DFT results

formula & space group & system & theory & remark & result \\
\hline
polar orthorhombic HfO$_{2}$ & Pca2$_{1}$, no. 29 & yttrium–vacancy defect pair (Y$_\text{Hf}$–V$_\text{O}$), charge +2, spin 1/2, on the O site with 3 Hf at a mean 2.10 Å, about C1 symmetry, nucleus: O with 3 Hf at 2.03 to 2.18 Å, 4.95 Å from the atom with the most spin & PBEsol on HSE06 geometries & the electron may be partly the host's own & isotropic ¹⁷O hyperfine coupling a -3.02 MHz; axial ¹⁷O hyperfine coupling b (A∥ = a + 2b) -6.87 MHz; quadrupole coupling eQVzz/h of ¹⁷O 1.48 MHz; net spin on the atom (in its Voronoi cell) 0.043 electrons \\
monoclinic ZrO$_{2}$ & - & gallium–nitrogen defect pair (Ga$_\text{Zr}$–N$_\text{O}$), charge +3, spin 1/2, on the O site with 3 Zr at a mean 2.09 Å, about C1 symmetry, nucleus: O with 1 Ga at 1.91 Å and 3 Zr at 2.21 to 2.29 Å, 2.72 Å from the atom with the most spin & PBEsol on HSE06 geometries & - & isotropic ¹⁷O hyperfine coupling a -2.00 MHz; axial ¹⁷O hyperfine coupling b (A∥ = a + 2b) -2.55 MHz; quadrupole coupling eQVzz/h of ¹⁷O -2.13 MHz; net spin on the atom (in its Voronoi cell) 0.016 electrons \\
HfZrO4 & Pc & Ga on Hf's site next to interstitial H, polar orthorhombic phase, Hf and Zr in alternate (001) planes, charge +1, spin 1/2, about C1 symmetry, nucleus: O with 2 Hf at 2.05 to 2.12 Å and 1 Zr at 2.16 Å, 4.86 Å from the atom with the most spin & HSE06 hybrid DFT & a lower, rearranged state exists & isotropic ¹⁷O hyperfine coupling a -3.69 MHz; axial ¹⁷O hyperfine coupling b (A∥ = a + 2b) -3.81 MHz; quadrupole coupling eQVzz/h of ¹⁷O 1.24 MHz; field-gradient asymmetry η 0.57; net spin on the atom (in its Voronoi cell) 0.021 electrons; net s spin on the atom (in its PAW sphere) 0.001 electrons \\
α-Al2O3 & R-3c & Ca on Al's site next to Hf on Al's site, charge -1, spin 1/2, about C3 symmetry, nucleus: O with 3 Al at 1.83 to 1.97 Å and 1 Hf at 2.06 Å, 2.06 Å from the atom with the most spin, mean of 3 alike & DD-PBE0 on HSE06 geometries & - & isotropic ¹⁷O hyperfine coupling a 1.45 MHz; axial ¹⁷O hyperfine coupling b (A∥ = a + 2b) -3.00 MHz; quadrupole coupling eQVzz/h of ¹⁷O 2.62 MHz; net spin on the atom (in its Voronoi cell) 0.042 electrons \\
hexagonal GeO$_{2}$ & - & hafnium-for-germanium substitution (Hf$_\text{Ge}$), charge +1, spin 1/2, about C1 symmetry, nucleus: O with 2 Ge at 1.71 to 1.75 Å, 2.83 Å from the atom with the most spin & r²SCAN on HSE06 geometries & in a test radical the isotropic part was over 25% off the all-electron value & isotropic ¹⁷O hyperfine coupling a -1.28 MHz; axial ¹⁷O hyperfine coupling b (A∥ = a + 2b) -7.06 MHz \\
monoclinic Ga$_{2}$O$_{3}$ & - & iron–lithium defect pair (Fe$_\text{Ga}$–Li$_\text{Ga}$), charge 0, spin 5/2, on the Ga site with 4 O at a mean 1.84 Å and the Ga site with 6 O at a mean 2.00 Å, about C1 symmetry, nucleus: O with 1 Fe at 1.73 Å, 1 Ga at 1.87 Å and 1 Li at 1.96 Å, 1.73 Å from the atom with the most spin & PBEsol on HSE06 geometries & not a gapped ground state in this method & isotropic ¹⁷O hyperfine coupling a -3.90 MHz; axial ¹⁷O hyperfine coupling b (A∥ = a + 2b) 5.59 MHz; quadrupole coupling eQVzz/h of ¹⁷O -5.00 MHz; net spin on the atom (in its Voronoi cell) 0.260 electrons \\
magnesium oxide MgO & Fm$\bar{3}$m, no. 225 & scandium–vacancy defect pair (Sc$_\text{Mg}$–V$_\text{Mg}$), charge 0, spin 1/2, about Cs symmetry, nucleus: O with 5 Mg at 2.14 to 2.22 Å, with the most spin & r²SCAN on HSE06 geometries & HSE06, which gave the structure, may spread the hole too far; in a test radical the isotropic part was over 25% off the all-electron value & isotropic ¹⁷O hyperfine coupling a -75.6 MHz; axial ¹⁷O hyperfine coupling b (A∥ = a + 2b) -89.7 MHz \\